DFT results

[DD-r2SCAN] monoclinic HfO2 (space group P21/c), Ir on Hf's site, net spin 0 μB at charge -5 and 1 μB at charge -6, in a metastable form at charge -5 (remark: the same atoms are lower as another defect; an unsure charge correction; such values missed their lab check): optical ionization energy (vertical) for electron detrapping from charge -6 = 2.01 eV
[hybrid DFT (HSE06)] zinc-blende Si0.5Ge0.5, B_{i}, an ordered alloy, net spin 0 μB at charge +1 and 1 μB at charge 0, in a metastable form at charge 0 (remark: one charge is never the lowest (negative U); such energies were too low in their lab check): optical ionization energy (vertical) for electron detrapping from charge 0 = 0.25 eV, Eem^vert (h⁺ capture, initial q = 0) = 0.84 eV
[DD-r2SCAN] monoclinic ZrO2, Li_{Zr}, net spin 1 μB at charge -2 and 0 μB at charge -3 (remark: one charge is never the lowest (negative U); the host also self-traps holes; such values missed their lab check): vertical photoionisation energy for hole release from charge state -2 = 3.34 eV
[DFT (r2SCAN)] GaN, Ga_{i}, net spin 0 μB at charge +3 and 1 μB at charge +2 (remark: such energies were too low in their lab check): optical ionization energy (vertical) for electron detrapping from charge +2 = 1.73 eV, Eem^vert (h⁺ capture, initial q = +2) = 0.63 eV